Compound & System & Theory & Remark & Result \\
\hline
amorphous GaZnO_x (Ga/Zn = 5/1) & Ga atom (bonded to 4 O; 2.88 Å from the defect) at an O vacancy with one H 2.4 Å away (charge -1; as H on metal; the missing O was bonded to 2 Ga and 1 Zn; the metals nearest to the vacant site are Ga at 1.5 Å, Zn at 1.7 Å, Ga at 2.1 Å, Ga at 2.6 Å and Ga at 2.9 Å) & LAK on r2SCAN geometries & such values missed their lab check; a learned potential made the glass; metals trap two of the electrons & quadrupole coupling C_Q of ⁷¹Ga 13.1 MHz \\
amorphous GaZnO_x (Ga/Zn = 2/1) & Ga atom (bonded to 4 O; 3.11 Å from the defect) at interstitial H (charge -1; as H on metal; nearest metals Ga at 1.5 Å, Ga at 2.5 Å, Ga at 2.8 Å, Ga at 3.0 Å and Ga at 3.1 Å) & LAK on r2SCAN geometries & such values missed their lab check; a learned potential made the glass; usually not the lowest form at this charge & quadrupole coupling C_Q of ⁷¹Ga -14.1 MHz \\
amorphous InGaO_x (In/Ga = 1/5) & Ga atom (bonded to 5 O; to 4 O without the defect; 2.87 Å from the defect) at interstitial H (charge +1; as a hydroxyl; nearest metals Ga at 2.3 Å, Ga at 2.5 Å, Ga at 2.6 Å, Ga at 2.7 Å and Ga at 2.9 Å) & LAK on r2SCAN geometries & such values missed their lab check; a learned potential made the glass & quadrupole coupling C_Q of ⁷¹Ga -17.7 MHz \\
amorphous InGaO_x (In/Ga = 1/2) & Ga atom (bonded to 4 O; to 5 O without the defect; 2.92 Å from the defect) at an O vacancy (charge 0; the missing O was bonded to 3 Ga; nearest metals Ga at 1.5 Å, In at 2.2 Å, Ga at 2.8 Å, Ga at 2.9 Å and Ga at 3.4 Å) & LAK on r2SCAN geometries & such values missed their lab check; a learned potential made the glass & quadrupole coupling C_Q of ⁷¹Ga -26.2 MHz \\
amorphous In-Ga-Zn oxide (In:Ga:Zn = 1:4:1) & Ga atom (bonded to 4 O at 1.80 to 1.88 Å), defect-free, quenched sample 5 & DFT (r2SCAN) & such values missed their lab check; a learned potential made the glass & quadrupole coupling C_Q of ⁷¹Ga -16.9 MHz; field-gradient asymmetry η 0.30 \\
amorphous In-Ga-Zn-O (In:Ga:Zn = 2:3:1) & Ga atom (bonded to 4 O; 3.60 Å from the defect) at interstitial H (charge +1; as a hydroxyl; nearest metals Ga at 2.4 Å, Ga at 2.6 Å, In at 2.7 Å, Ga at 2.8 Å and Ga at 3.0 Å) & HSE06 on r2SCAN geometries & such values missed their lab check; a learned potential made the glass & quadrupole coupling C_Q of ⁷¹Ga 12.0 MHz \\
Ga$_{2}$O$_{3}$ in the amorphous state & Ga atom (bonded to 4 O; 3.46 Å from the defect) at an O vacancy holding two H (charge +2; as one H on metal and a hydroxyl; the missing O was bonded to 3 Ga; nearest metals Ga at 1.9 Å, Ga at 2.3 Å, Ga at 2.5 Å, Ga at 2.7 Å and Ga at 2.9 Å) & DFT (r2SCAN) & such values missed their lab check; a learned potential made the glass & quadrupole coupling C_Q of ⁷¹Ga 20.9 MHz; field-gradient asymmetry η 0.67 \\
amorphous GaZnO_x (Ga/Zn = 1/1) & Ga atom (bonded to 4 O; 2.77 Å from the defect) at interstitial H (charge -1; as a hydroxyl; nearest metals Ga at 2.4 Å, Ga at 2.6 Å, Zn at 2.7 Å, Ga at 2.8 Å and Ga at 2.8 Å) & DFT (r2SCAN) & such values missed their lab check; a learned potential made the glass; metals trap two of the electrons & quadrupole coupling C_Q of ⁷¹Ga -16.9 MHz; field-gradient asymmetry η 0.66 \\